Calculated properties

Te in #221, (110) biaxial strain, ε = +1.5% / MS2 / average DOS within approximately ±0.2 eV of the Fermi level 0.559 states/eV per atom / strain energy 2.298 meV atom⁻¹ / direction-averaged in-plane stress σ_ip (positive for tension) 0.597 GPa
TiNiCuLi in P4mm / AM05 (remark: doubtful: the average over energy may be far from the value at the Fermi level itself, and can even change the other way) / average DOS within approximately ±0.2 eV of the Fermi level 0.880 states/eV per atom
ordered W0.5Mo0.5 in #25 / rev-vdW-DF2 / average DOS within approximately ±0.2 eV of the Fermi level 0.544 states/eV per atom
LiIn7 in #187 / DFT-PBEsol / average DOS within approximately ±0.2 eV of the Fermi level 0.416 states/eV per atom
Al3Au in #221 / DFT-PBEsol / average DOS within approximately ±0.2 eV of the Fermi level 0.364 states/eV per atom / mean Fermi velocity ⟨v_F⟩ 12.40 10⁵ m/s
Pb2SrHfO6 in #225, with the lattice vectors of Pb2SrIrO6 / DFT (r2SCAN) / average DOS within approximately ±0.2 eV of the Fermi level 1.068 states/eV per atom
PtSn4 in #68, (001) biaxial strain, ε = -3.6% / rSCAN / average DOS within approximately ±0.2 eV of the Fermi level 0.267 states/eV per atom
TiTa2NbRu4 in Cmmm / revPBE / average DOS within approximately ±0.2 eV of the Fermi level 0.917 states/eV per atom
RuPd2Ni3Si3 in #38 / RPBE / average DOS within approximately ±0.2 eV of the Fermi level 0.466 states/eV per atom
BaAl4 in I4/mmm, +4.5% biaxial strain in the (001) plane, other dimensions held / DFT-PBE / average DOS within approximately ±0.2 eV of the Fermi level 0.319 states/eV per atom / strain energy 31.10 meV atom⁻¹ / direction-averaged in-plane stress σ_ip (positive for tension) 4.175 GPa
Mn3Ir in #194, uniaxial ε_[1-100] = +4.5%, ε_⊥ = 0 / WC / average DOS within approximately ±0.2 eV of the Fermi level 1.125 states/eV per atom
body-centered cubic Nb / DFT (r2SCAN) / average DOS within approximately ±0.2 eV of the Fermi level 1.442 states/eV per atom / mean Fermi velocity ⟨v_F⟩ 5.876 10⁵ m/s